Computed values

Crystal	System	Functional	Remark	Harmonic wavenumber [cm-1]	Anharmonic wavenumber (Morse estimate) [cm-1]	Harmonic wavenumber with D in place of H [cm-1]
alpha-cristobalite SiO2 (101) surface carrying 4.9 × 10¹⁴ single silanols/cm²	band of the O-H stretch of OH bonded to Mg and Si (one mode per cell) at the reacting site after the step Mg-O-H* + HfCl4 → Mg-O-HfCl3* + HCl (earlier: MgCp2 binds at O-H and loses Cp as CpH, then H2O replaces the grafted group's Cp with OH, releasing CpH), in-plane cell area of 1.6 nm²	r2SCAN+rVV10	such values missed their lab check in r2SCAN+rVV10; the product may have lower forms	3740	3547	2725